Computed values

Crystal	Symmetry	Theory	Volume per atom [Å3/atom]
LiY2CuGe2	P2_1/m, monoclinic	r2SCAN meta-GGA	19.3
NaLi2WO3F3	P21/m	r²SCAN+rVV10	11.4
CsAgC2	P4_2/mmc, tetragonal	r²SCAN+rVV10	28.9
Ti3Sn	Fm-3m, cubic	r2SCAN meta-GGA	17.9
SrRh2Bi2	P3_221, trigonal	DFT (PBEsol)	26.0
MoReO6	P4/nmm, tetragonal	r²SCAN+U	13.5
Tl2GaTa3O10	P1, triclinic	r2SCAN meta-GGA	15.2
KMnO2	Pna2_1, orthorhombic	r²SCAN+U	15.2